Computed values

Task: estimate the rVV10 result for NiI2 [C2/m] (-2.4% uniaxial strain along [100]).
Answer: longest distance from I to its first shell of neighbours 2.774 Å and mean transverse strain 0.704 %

Task: estimate the GGA-PBE result for Ag1 Cu5 I6 [Pm] (ε_[010] = +0.75%, uniaxial).
Answer: longest distance from I to its first shell of neighbours 2.825 Å and mean transverse strain -0.250 %

Q: What does PBE+D3(BJ) give for Bi4AsTe4I [C2/m] (+1% biaxial strain in the (100) plane)?
A: The longest distance from I to its first shell of neighbours is 3.327 Å and the strain normal to the (100) plane is -1.181 %.

Task: estimate the GGA-PBE result for Cs2Pb2Cl3I3 [Pmm2] (at 1 GPa).
Answer: longest distance from I to its first shell of neighbours 3.219 Å and change in volume -5.390 %

Q: What does GGA-PBEsol give for Bi1 I1 O2 Sr1 [Cmcm] ((010) in-plane biaxial strain of -1%)?
A: The longest distance from I to its first shell of neighbours is 4.609 Å and the strain normal to the (010) plane is 1.065 %.

Task: estimate the GGA-PBEsol result for ordered Cs0.5Rb0.5Ag2I3 [Amm2] (ε_[010] = +2.4%, uniaxial).
Answer: longest distance from I to its first shell of neighbours 2.923 Å and mean transverse strain -0.826 %

Task: estimate the rev-vdW-DF2 result for AuTlI4 [P21/c] (+0.5% biaxial strain in the (001) plane).
Answer: longest distance from I to its first shell of neighbours 2.695 Å

Task: estimate the GGA-PBEsol result for Cs2Ge2Br3I3 [Cm] (-2.4% biaxial strain in the (001) plane).
Answer: longest distance from I to its first shell of neighbours 2.815 Å and strain normal to the (001) plane 0.821 %

Task: estimate the GGA-PBEsol result for H1 I1 Se2 Y2 [Pmm2] ((010) in-plane biaxial strain of +1.5%).
Answer: longest distance from I to its first shell of neighbours 2.988 Å and strain normal to the (010) plane -0.357 %

Task: estimate the r²SCAN result for Au1 I1 Te2 [Pmma] ((001) in-plane biaxial strain of -2.4%).
Answer: longest distance from I to its first shell of neighbours 3.996 Å and strain normal to the (001) plane 2.438 %

Task: estimate the r²SCAN result for Br10 Cl1 I1 Rb12 [C2/m] (under 3 GPa).
Answer: longest distance from I to its first shell of neighbours 3.990 Å and change in volume -11.98 %

Q: What does r²SCAN give for InI [Cmcm] (-1.6% uniaxial strain along [010])?
A: The longest distance from I to its first shell of neighbours is 3.483 Å and the mean transverse strain is 0.315 %.